First-principles data

B3LYP-D4/C-PCM with 12 explicit outer waters gives Cu(C<sub>6</sub>H<sub>8</sub>N<sub>3</sub>O<sub>2</sub>)(H<sub>2</sub>O)<sub>4</sub>⁺ (aq) (octahedral, doublet, ligand bound by 1 amine N and 1 ring N, protonated at ring N; ligand, in any protonation state: L-histidinate) a mean bond length from Cu to the ligand's ring N of 1.994 Å, a mean bond length from Cu to the ligand's amine N of 2.042 Å, a mean bond length from Cu to water of 2.260 Å, a number of hydrogen bonds donated to the outer waters of 6 and a number of hydrogen bonds accepted from the outer waters of 6.